1. Ag2TbSi2 (I4/mmm): DFT (r2SCAN) elastic constant C11 174 GPa, elastic constant C12 66.8 GPa, elastic constant C13 76.0 GPa, elastic constant C33 183 GPa, elastic constant C44 72.1 GPa, elastic constant C66 55.0 GPa
2. MnO(OH) (Pnma): r2SCAN+U elastic constant C44 43.2 GPa, elastic constant C55 52.6 GPa, elastic constant C66 51.8 GPa
3. MnNiAg2O4 (P2/m): r2SCAN+U elastic constant C46 -0.3 GPa
4. GaMnV2 (Immm): DFT (r2SCAN) elastic constant C11 131 GPa, elastic constant C12 80.7 GPa, elastic constant C13 69.7 GPa, elastic constant C22 189 GPa, elastic constant C23 65.7 GPa, elastic constant C33 177 GPa